Relaxed structures from a DFT study of a Si vacancy near the interface of Hf0.5Zr0.5O2/SiO2 on Si(001)

They can include metastable forms and reference structures, such as a clean host or a free molecule. Learned potentials proposed many of the starting structures, and made any amorphous part.

A periodic cell (H8Hf34O260Si243Zr32), relaxed in HSE06:
577
Lattice="10.8885 10.8885 0 -10.8885 10.8885 0 1.0861 -0.355 38.0228" pbc="T T T"
O -7.922 8.275 0.013
O -2.549 8.108 0.24
O -8.029 13.614 0.179
O 2.868 13.584 0.176
O -2.586 18.996 0.231
Si -1.404 9.258 0.294
Si -6.851 14.734 0.314
Si 4.027 14.728 0.309
Si -1.44 20.145 0.291
Si 1.604 1.724 0.444
Si 2.021 7.048 0.398
Si 1.599 12.598 0.439
Si 1.973 17.933 0.41
Si -3.642 6.95 0.536
Si -6.796 9.376 0.456
Si 4.115 9.382 0.47
Si -3.695 17.851 0.525
Si -3.386 12.686 0.608
Si 7.509 12.681 0.605
Si -1.698 3.566 0.656
Si -1.718 14.466 0.653
Si 0.266 8.137 1.588
Si 0.199 19.021 1.604
Si 3.036 5.456 1.75
Si -5.248 8.162 1.748
Si -8.06 10.939 1.656
Si -2.404 10.896 1.727
Si 2.833 10.929 1.665
Si 8.471 10.893 1.748
Si -5.22 13.67 1.703
Si 5.677 13.674 1.685
Si 3.014 16.341 1.731
Si 5.632 8.179 1.792
Si -2.599 16.27 1.845
Si 0.116 2.756 1.89
Si -2.515 5.384 1.869
Si 0.103 13.643 1.865
Si -9.373 9.522 3.018
Si -3.839 9.534 3.045
Si -6.61 12.254 3.015
Si 4.264 12.279 3.006
Si 1.583 4.147 3.109
Si -6.549 6.786 3.135
Si -1.012 6.775 3.088
Si 1.543 9.512 3.053
Si 7.013 9.572 3.093
Si 1.535 15.061 3.076
Si -1.182 17.696 3.084
Si -1.104 1.283 3.211
Si -3.949 4.11 3.179
Si 4.339 6.792 3.177
Si -1.106 12.175 3.201
Si -3.981 15.004 3.211
Si -2.453 8.148 4.387
Si -7.988 8.172 4.391
Si -5.25 10.867 4.38
Si 5.627 10.937 4.417
Si -7.963 13.601 4.421
Si -2.548 13.582 4.448
Si 2.916 13.66 4.379
Si -2.518 2.719 4.453
Si -5.239 5.468 4.547
Si 2.934 8.179 4.466
Si 8.277 8.156 4.504
Si -10.656 10.807 4.514
Si 0.259 10.84 4.51
Si 0.178 16.377 4.461
Si 0.35 5.487 4.574
Si 5.612 5.458 4.611
Si -1.119 4.089 5.795
Si -3.813 6.826 5.811
Si -6.604 9.512 5.762
Si -1.101 9.456 5.808
Si 9.697 9.489 5.827
Si 4.255 9.603 5.809
Si -9.292 12.219 5.8
Si -3.873 12.171 5.762
Si 1.566 12.325 5.774
Si 6.984 12.279 5.792
Si -1.215 15.005 5.788
Si 4.246 14.985 5.81
Si 1.545 17.729 5.787
Si -6.615 14.907 5.866
Si 1.793 6.785 6.002
Si 6.835 6.876 6.019
Si 0.23 2.703 7.138
Si -5.221 8.171 7.139
Si -2.492 10.834 7.115
Si 8.337 10.899 7.123
Si 2.917 11.003 7.138
Si -5.223 13.506 7.115
Si 5.64 13.647 7.146
Si 0.171 13.652 7.135
Si 2.896 16.367 7.14
Si -2.467 5.452 7.171
Si 0.284 8.138 7.188
Si -7.946 10.861 7.163
Si -2.58 16.342 7.192
Si 0.172 19.027 7.176
Si 5.338 8.282 7.444
Si 3.237 5.38 7.48
Si -1.178 1.358 8.486
Si -3.874 4.1 8.501
Si 1.604 4.051 8.515
Si -6.598 6.803 8.492
Si -1.1 6.799 8.538
Si -3.849 9.516 8.501
Si 1.616 9.576 8.472
Si 6.972 9.594 8.524
Si -6.578 12.21 8.524
Si -1.178 12.242 8.462
Si 4.308 12.311 8.528
Si -3.946 14.912 8.474
Si 1.535 15.021 8.491
Si -1.198 17.689 8.542
Si 1.549 20.388 8.501
Si 5.305 5.347 9.541
Si 3.269 8.258 9.531
Si 11.011 10.82 9.823
Si 0.186 10.88 9.82
Si -2.569 13.567 9.846
Si 2.94 13.707 9.838
Si -2.508 2.744 9.856
Si 2.914 2.67 9.864
Si 0.284 5.442 9.865
Si -5.235 5.453 9.863
Si -7.951 8.161 9.859
Si -2.496 8.159 9.87
Si 8.274 8.156 9.858
Si -5.194 10.867 9.868
Si 5.721 11.008 9.896
Si 0.173 16.335 9.886
Si 6.744 6.758 10.998
Si 1.8 6.857 11
Si 1.517 1.294 11.092
Si 4.377 9.58 11.144
Si 1.547 12.298 11.063
Si 4.285 4.035 11.217
Si -1.153 4.108 11.191
Si -3.882 6.812 11.216
Si -6.54 9.502 11.199
Si -1.149 9.527 11.237
Si 9.645 9.501 11.248
Si -1.251 14.966 11.171
Si 1.562 17.701 11.218
Si -3.86 12.204 11.277
Si 7.058 12.31 11.303
Si 4.311 15.013 11.273
Si 0.174 2.634 12.431
Si 0.337 8.154 12.443
Si -7.942 10.919 12.411
Si 2.954 10.986 12.363
Si 0.146 13.559 12.425
Si -2.712 16.339 12.431
Si 2.986 5.511 12.529
Si -2.522 5.466 12.562
Si -5.199 8.165 12.629
Si 5.645 8.162 12.56
Si -5.221 13.582 12.622
Si 2.955 16.412 12.612
Si 0.177 19.047 12.561
Si -2.538 10.821 12.682
Si 8.321 10.851 12.685
Si 5.679 13.646 12.66
Si 1.546 4.052 13.658
Si 1.672 9.606 13.7
Si 1.51 14.939 13.701
Si -9.249 9.565 13.758
Si -1.279 17.675 13.808
Si -1.085 6.833 13.853
Si -6.625 12.182 13.903
Si -1.114 12.208 13.913
Si 4.276 12.205 13.895
Si 9.777 12.2 13.927
Si -3.86 4.133 14.017
Si 4.237 6.916 14.008
Si -3.922 15.002 13.982
Si -6.627 6.918 14.054
Si 6.986 9.45 14.09
Si -3.876 9.472 14.138
Si 2.627 2.528 15.037
Si 0.064 5.181 15.027
Si 2.613 13.406 15.046
Si -0.042 16.079 14.982
Si 0.557 11.067 15.132
Si 0.56 0.185 15.156
Si -2.157 2.972 15.179
Si -7.612 8.768 15.221
Si 3.273 8.776 15.18
Si -5.79 10.396 15.214
Si 5.093 10.389 15.177
Si -2.202 13.851 15.155
Si -4.998 5.779 15.305
Si 5.825 5.761 15.294
Si 8.216 7.825 15.425
Si -2.593 7.855 15.424
O 1.553 1.414 15.556
O -1.036 4.094 15.631
O 1.567 12.27 15.572
O -1.094 14.974 15.628
O -3.756 6.753 15.714
O 7.036 6.753 15.75
H 0.845 5.798 16.121
H 0.686 16.801 16.05
O 3.039 3.323 16.392
O 3.051 14.207 16.389
O 0.324 10.249 16.535
O -2.755 13.099 16.495
O 8.181 13.107 16.52
H -5.511 10.833 16.611
H 5.402 10.798 16.577
O 0.341 21.168 16.575
O 5.107 5.397 16.711
O 2.505 8.674 16.657
O 5.169 16.332 16.726
O 2.511 19.556 16.7
O -1.935 8.101 16.919
O -1.971 18.972 16.9
Si 1.307 9.385 17.513
Si 1.3 20.265 17.541
Si 2.58 3.382 17.941
Si 2.584 14.299 17.935
O -4.415 14.455 17.915
O 6.474 14.45 17.91
O -0.823 5.945 17.991
Si -3.032 13.622 18.001
Si 7.866 13.632 18.016
O 1.068 14.914 18.042
O -0.862 16.825 17.99
O 1.068 3.996 18.073
Si 5.304 4.657 18.125
Si 5.324 15.56 18.127
Si -1.072 7.533 18.184
O 0.364 8.275 18.214
Si -1.105 18.415 18.17
O 0.334 19.15 18.198
O -1.666 3.517 18.49
O -1.66 14.38 18.461
O 3.82 4.202 18.62
Si -0.379 4.522 18.641
O -8.245 12.791 18.561
O 2.645 12.833 18.582
O 3.824 15.13 18.599
Si -0.39 15.404 18.622
O -8.918 10.261 18.718
O 1.986 10.297 18.664
O -3.414 12.415 18.979
O 7.477 12.424 18.989
O -4.951 5.583 19.316
O 5.914 5.585 19.305
Si -8.831 11.659 19.536
Si 2.058 11.672 19.521
O -1.846 7.779 19.618
O -1.869 18.674 19.609
O 0.554 1.262 19.916
O 0.548 12.143 19.903
O -4.247 10.118 19.997
O 6.641 10.123 19.997
O -0.166 4.756 20.217
O -0.173 15.625 20.2
Si -3.37 11.47 20.276
Si 7.521 11.472 20.28
O -1.781 11.159 20.481
O 9.11 11.161 20.481
Si -4.514 5.224 20.834
Si -4.519 16.115 20.82
O -7.957 11.515 20.881
O 2.925 11.509 20.869
Si -0.51 1.042 21.085
O -3.066 4.585 21.116
Si -0.51 11.928 21.079
O -3.069 15.474 21.094
Si -1.677 8.02 21.22
Si -1.682 18.91 21.21
Hf -4.891 8.831 21.325
Hf 5.997 8.833 21.322
O -4.532 6.698 21.527
O 6.358 6.7 21.515
O -5.606 15.084 21.475
O 5.284 15.079 21.477
O -0.503 8.971 21.605
O -0.501 19.854 21.593
O 3.262 5.793 21.718
O -3.831 12.138 21.663
O 7.062 12.139 21.668
O 3.265 16.681 21.717
Zr -1.16 4.496 21.836
Zr -1.165 15.383 21.824
O -0.856 2.432 21.914
O -6.735 8.269 21.94
O 4.153 8.269 21.936
O -0.857 13.32 21.907
O -3.023 8.598 22.029
O 7.865 8.6 22.027
O -1.557 6.618 22.081
O -1.561 17.504 22.067
O 2.858 3.183 22.21
Si 3.896 4.401 22.243
O 1.563 7.72 22.199
O 2.857 14.071 22.202
Si 3.896 15.288 22.241
O 1.563 18.605 22.198
O 0.133 0.298 22.376
Si 3.028 7.218 22.425
O 0.141 11.191 22.37
Si 3.029 18.104 22.426
O -5.452 10.281 22.62
O 5.435 10.283 22.619
Hf -7.754 11.963 22.795
Hf 3.132 11.964 22.782
O 0.397 4.814 23.186
Zr 0.697 9.255 23.156
O 0.394 15.701 23.177
Zr 0.695 20.139 23.152
O -8.299 10.001 23.309
O 2.593 10.005 23.306
Zr -3.299 6.664 23.36
Zr -3.3 17.553 23.352
Hf -4.304 11.774 23.562
Hf 6.583 11.774 23.564
O -6.006 12.835 23.607
O 4.878 12.833 23.603
O 1.588 1.85 23.755
O 1.591 12.739 23.752
O 3.848 4.625 23.898
O -4.418 5.047 23.873
O 3.847 15.51 23.897
O -4.418 15.937 23.87
Hf -0.452 1.577 23.982
O -2.03 4.904 23.971
Hf -0.451 12.468 23.974
O -2.478 12.897 24.034
O 8.411 12.897 24.04
O -2.031 15.792 23.961
O 3.35 7.235 24.095
O -5.005 7.636 24.101
O 5.884 7.637 24.095
O 3.349 18.12 24.095
Hf 1.85 3.855 24.222
Zr -6.445 9.228 24.171
Zr 4.444 9.23 24.171
Hf 1.847 14.744 24.217
O 0.584 7.858 24.718
O 0.582 18.745 24.715
Zr -0.46 6.05 24.783
O -2.164 7.469 24.831
O -0.253 10.669 24.794
O 10.635 10.666 24.797
Zr -0.461 16.937 24.776
O -2.165 18.356 24.825
O -4.648 10.192 24.942
O 6.242 10.191 24.941
Hf 5.044 5.954 25.041
Hf 5.042 16.84 25.043
O -7.178 11.234 25.13
O 3.711 11.232 25.134
Zr -3.378 14.535 25.07
Zr 7.51 14.535 25.074
O 0.117 3.089 25.309
O 0.115 13.979 25.304
O 1.389 5.506 25.498
O 1.387 16.393 25.492
O -4.314 12.606 25.562
O 6.57 12.607 25.561
Zr -6.349 13.105 25.769
Zr 4.534 13.105 25.766
O 2.708 3.033 25.946
O 2.704 13.924 25.944
O -5.301 14.937 25.982
O 5.585 14.936 25.984
Hf 2.152 7.341 26.069
O -7.185 8.791 26.08
O 3.705 8.792 26.082
Hf 2.15 18.228 26.068
O -4.184 6.294 26.383
O 6.705 6.295 26.381
O 3.762 6.065 26.57
O -2.257 9.772 26.584
O 8.63 9.772 26.584
O 3.759 16.953 26.571
O -1.098 6.019 26.66
O -1.098 16.908 26.655
Hf -2.58 7.598 26.841
Hf 8.309 7.598 26.837
Hf -0.347 10.466 26.842
Hf 10.54 10.463 26.844
Zr -4.052 10.656 26.812
Zr 6.835 10.657 26.812
O 1.47 0.799 26.932
O 1.274 9.143 26.938
O 1.471 11.69 26.931
O 1.274 20.029 26.938
O -2.901 3.768 26.974
Zr -7.859 10.488 26.976
Zr 3.029 10.49 26.977
O -2.9 14.657 26.97
O -0.943 1.489 27.128
O -0.942 12.38 27.126
Hf 0.932 2.737 27.214
Hf 0.932 13.628 27.211
O -6.174 11.801 27.4
O 4.711 11.808 27.402
O -4.355 8.826 27.634
O 6.531 8.827 27.63
Zr -4.388 4.945 27.954
Zr -4.387 15.832 27.951
O 1.899 6.894 28.111
O -0.924 7.933 28.11
O 1.893 17.778 28.109
O -0.922 18.822 28.105
O -3.613 12.052 28.233
O 7.274 12.053 28.233
O -0.496 3.94 28.268
O -0.497 14.831 28.266
O 2.25 3.781 28.393
O 2.25 14.668 28.393
Hf -2.01 13.416 28.461
Hf 8.877 13.415 28.463
O -5.972 14.568 28.517
O 4.916 14.574 28.522
Zr 3.357 5.492 28.562
O -2.861 6.19 28.609
Zr 3.356 16.38 28.564
O -2.859 17.078 28.605
Hf -0.929 5.882 28.825
Hf -0.927 16.772 28.821
O -5.683 6.424 28.917
O 5.208 6.422 28.915
O -0.27 10.347 28.934
O 10.62 10.346 28.937
O -8.112 9.716 28.959
O 2.773 9.72 28.96
Zr 0.821 8.53 29.058
Zr 0.823 19.418 29.058
Zr -5.279 12.791 29.269
Zr 5.608 12.795 29.269
O 0.918 1.882 29.447
O 0.914 12.773 29.448
Hf -5.104 8.35 29.471
Hf 5.782 8.351 29.466
O -3.589 14.369 29.484
O 7.299 14.37 29.486
O -5.479 10.478 29.708
O 5.409 10.481 29.704
O -7.146 12.403 29.968
O 3.742 12.407 29.969
O 0.182 6.948 30.199
O 0.18 17.839 30.199
Hf 2.363 2.976 30.283
O -1.638 12.769 30.344
O 9.254 12.77 30.345
Hf 2.358 13.865 30.285
O 2.907 5.107 30.449
O -3.506 8.223 30.477
O 7.383 8.227 30.469
O 2.9 15.996 30.451
Hf -7.271 10.373 30.599
Hf 3.618 10.377 30.597
Zr -0.004 11.388 30.663
Zr 10.887 11.389 30.664
O -1.334 4.667 30.836
O -1.333 15.553 30.838
O -6.454 8.493 30.989
O 4.433 8.496 30.983
O 0.892 9.371 30.974
O 0.899 20.26 30.974
O -5.037 13.405 31.337
O 5.85 13.409 31.337
Zr -2.965 14.148 31.491
Zr 7.923 14.149 31.494
O 1.975 0.862 31.69
O 1.069 3.7 31.736
O 1.973 11.751 31.684
O 1.066 14.587 31.743
Si -3.162 8.43 32.038
Si 7.724 8.429 32.031
O 3.514 3.39 32.148
Si -0.296 4.508 32.052
Si -0.299 15.398 32.056
O -3.789 4.953 32.206
Hf 0.285 7.874 32.236
O 3.512 14.281 32.151
O -3.797 15.842 32.187
Hf 0.282 18.765 32.235
O 2.414 7.225 32.347
O -1.701 7.873 32.291
O -1.704 18.76 32.284
O -3.403 9.977 32.412
O 7.482 9.976 32.409
O -0.996 11.024 32.382
O 9.89 11.02 32.379
O 2.414 18.113 32.352
Zr 2.527 5.195 32.558
Si -6.052 13.5 32.61
Si 4.835 13.501 32.609
Zr 2.523 16.084 32.561
O 0.356 5.824 32.705
O -3.067 12.619 32.728
O 7.819 12.616 32.724
O 0.354 16.717 32.705
O -7.657 9.853 32.782
O 3.227 9.854 32.78
O -4.353 7.618 32.876
O 6.529 7.617 32.863
Hf 4.076 7.971 33.044
Si -2.466 11.16 33.029
Si 8.42 11.157 33.025
O -6.618 12.022 32.989
O 4.267 12.021 32.985
O 4.757 5.977 33.05
Hf -6.812 7.969 33.051
Si -8.125 11.375 33.082
Si 2.758 11.376 33.078
O 4.764 16.867 33.068
O -1.085 3.598 33.173
Si -4.48 5.97 33.219
Si 6.401 5.968 33.202
O -1.089 14.497 33.184
O 0.309 8.716 34.034
O -5.459 14.216 33.95
O 5.43 14.21 33.951
O 0.294 19.613 34.031
O 1.944 0.787 34.407
O 1.934 11.683 34.397
O 2.462 5.239 34.513
O 2.452 16.132 34.516
O -3.676 5.863 34.636
O 8.268 10.978 34.647
O -3.686 16.745 34.617
O -2.619 10.979 34.651
Si -0.876 3.442 34.83
Si -0.883 14.339 34.841
O 3.439 7.649 34.908
O 3.429 18.541 34.913
O 0.642 2.882 35.19
O 0.637 13.777 35.199
O 3.497 2.538 35.443
O -1.224 4.914 35.383
O -1.604 7.465 35.372
O -2.075 13.405 35.36
O 3.494 13.423 35.44
O 8.816 13.406 35.354
O -1.246 15.806 35.4
O -1.622 18.357 35.359
Si 2.475 6.489 35.541
Si -0.111 8.144 35.472
Si 1.968 12.835 35.548
Si -5.769 13.693 35.479
Si 5.117 13.688 35.479
Si 2.457 17.384 35.542
Si -0.132 19.04 35.468
Si 1.973 1.946 35.55
Si -2.371 6.059 35.596
O -4.674 12.477 35.612
O 6.219 12.479 35.621
Si -2.394 16.955 35.59
Si -3.065 12.153 35.666
Si 7.829 12.151 35.665
O 0.967 6.999 35.833
O 0.948 17.896 35.826
O -0.055 9.217 36.722
O -5.444 14.686 36.733
O 5.432 14.688 36.73
O -0.085 20.109 36.721
O 1.889 1.255 37.014
O 2.9 5.921 37.004
O 1.889 12.132 37.006
O 2.869 16.816 37.008
O -2.963 5.966 37.105
O -3.02 16.888 37.087
O -2.742 11.71 37.175
O 8.169 11.703 37.169
H -0.143 3.636 37.344
H -5.085 9.583 37.253
H 5.86 9.606 37.292
H -0.173 14.549 37.343
O 4.118 7.903 38.004
